Simulation summary

DFT-r2SCAN predicts that rubidium chromate (space group Pnma) has a mean Bader charge (Rb) of 0.89 e, a mean Bader charge (Cr) of 2.15 e and a mean Bader charge (O) of -0.98 e.

r2SCAN+rVV10 gives K3GdI6 (space group C2) a mean Bader charge (K) of 0.83 e, a mean Bader charge (Gd) of 1.90 e and a mean Bader charge (I) of -0.73 e.

r2SCAN+rVV10 predicts that C<sub>7</sub>H<sub>8</sub>BBrO<sub>3</sub> (space group P-1) has a mean Bader charge (C) of 0.03 e, a mean Bader charge (H) of 0.21 e, a mean Bader charge (B) of 2.30 e, a mean Bader charge (O) of -1.35 e and a mean Bader charge (Br) of -0.12 e.

r2SCAN+U gives MgMnO<sub>5</sub>P (space group Cc) a mean Bader charge (Mg) of 1.78 e, a mean Bader charge (Mn) of 1.90 e, a mean Bader charge (P) of 3.88 e and a mean Bader charge (O) of -1.51 e.

DFT-r2SCAN gives Cr<sub>3</sub>S<sub>4</sub> (space group P6<sub>3</sub>/m) a mean Bader charge (Cr) of 1.32 e and a mean Bader charge (S) of -0.99 e.

r2SCAN+rVV10 gives InSrCs<sub>2</sub>Sb<sub>2</sub> (space group Ibam) a mean Bader charge (Cs) of 0.68 e, a mean Bader charge (Sr) of 1.31 e, a mean Bader charge (In) of 0.20 e and a mean Bader charge (Sb) of -1.43 e.

DFT-r2SCAN gives TlNa<sub>3</sub>O<sub>2</sub> (space group Pnma) a mean Bader charge (Na) of 0.84 e, a mean Bader charge (Tl) of 0.34 e and a mean Bader charge (O) of -1.42 e.

DFT-r2SCAN gives RuCo<sub>2</sub>Mo (space group Pmm2) a mean Bader charge (Mo) of 0.55 e, a mean Bader charge (Co) of -0.12 e and a mean Bader charge (Ru) of -0.30 e.

r2SCAN+rVV10 predicts that Pt<sub>2</sub>Rb<sub>4</sub>AsP (space group Amm2) has a mean Bader charge (Rb) of 0.73 e, a mean Bader charge (Pt) of -0.64 e, a mean Bader charge (As) of -0.90 e and a mean Bader charge (P) of -0.74 e.

DFT-r2SCAN gives Sc2RhPdGa4 (space group Amm2) a mean Bader charge (Sc) of 1.60 e, a mean Bader charge (Rh) of -1.34 e, a mean Bader charge (Pd) of -1.25 e and a mean Bader charge (Ga) of -0.15 e.

r2SCAN+rVV10 gives MgBiAgTe<sub>3</sub> (space group P2<sub>1</sub>/m) a mean Bader charge (Ag) of 0.08 e, a mean Bader charge (Bi) of 0.82 e, a mean Bader charge (Mg) of 1.61 e and a mean Bader charge (Te) of -0.84 e.

DFT-r2SCAN gives PtPd<sub>2</sub>Mg<sub>2</sub>Sc<sub>5</sub> (space group P4/mbm) a mean Bader charge (Sc) of 1.40 e, a mean Bader charge (Mg) of 0.63 e, a mean Bader charge (Pd) of -2.76 e and a mean Bader charge (Pt) of -2.76 e.

DFT-r2SCAN gives Sr2RhAu3Sn4 (space group P-4m2) a mean Bader charge (Sr) of 1.45 e, a mean Bader charge (Rh) of -0.78 e, a mean Bader charge (Au) of -1.08 e and a mean Bader charge (Sn) of 0.28 e.

DFT-r2SCAN gives MgSO3 (space group Pnma) a mean Bader charge (Mg) of 1.78 e, a mean Bader charge (S) of 2.60 e and a mean Bader charge (O) of -1.46 e.

r2SCAN+rVV10 predicts that C<sub>15</sub>H<sub>17</sub>FeI<sub>2</sub>N<sub>2</sub>O<sub>3</sub> (space group P-1) has a mean Bader charge (N) of -1.25 e, a mean Bader charge (H) of 0.07 e, a mean Bader charge (Fe) of 1.83 e, a mean Bader charge (C) of 0.20 e, a mean Bader charge (O) of -1.20 e and a mean Bader charge (I) of 0.09 e.

r2SCAN+U gives Cu<sub>3</sub>FeP<sub>4</sub>O<sub>16</sub> (space group Pm) a mean Bader charge (Cu) of 1.40 e, a mean Bader charge (Fe) of 2.04 e, a mean Bader charge (P) of 3.87 e and a mean Bader charge (O) of -1.36 e.